First-principles data

- DySnSbO6 in P312, (10-11) surface: r2SCAN surface energy 1.2 J/m2